Simulation summary

- NbFe4Zn (F-43m): r²SCAN electron occupation of the 4d subshell per niobium atom 4.5, Nb 4d-band center vs. EF (occupied states) -2.59 eV, electron occupation of the 3d subshell per iron atom 6.8, Fe 3d-band center vs. EF (occupied states) -2.43 eV, electron occupation of the 3d subshell per zinc atom 9.9, Zn 3d-band center vs. EF (occupied states) -7.27 eV
- UC10O2N2H10Cl4 (P-1): r2SCAN+rVV10 electron occupation of the 2p subshell per nitrogen atom 3.4, barycentre of the filled part of the N 2p band referenced to the valence band edge Ev -6.71 eV, electron occupation of the 1s subshell per hydrogen atom 0.6, barycentre of the filled part of the H 1s band referenced to the valence band edge Ev -6.11 eV, electron occupation of the 6d subshell per uranium atom 1.8, barycentre of the filled part of the U 6d band referenced to the valence band edge Ev -2.56 eV
- Re2SbO6 (C2/c): r²SCAN electron occupation of the 5d subshell per rhenium atom 4.5, Re 5d-band center vs. EF (occupied states) -5.08 eV, electron occupation of the 5s subshell per antimony atom 1.6, Sb 5s-band center vs. EF (occupied states) -7.79 eV, electron occupation of the 5p subshell per antimony atom 1.4, Sb 5p-band center vs. EF (occupied states) -5.47 eV
- La3Ru2B2N3 (I4/mmm): r²SCAN electron occupation of the 2p subshell per boron atom 2.0, B 2p-band center vs. EF (occupied states) -4.20 eV, electron occupation of the 2p subshell per nitrogen atom 3.9, N 2p-band center vs. EF (occupied states) -3.12 eV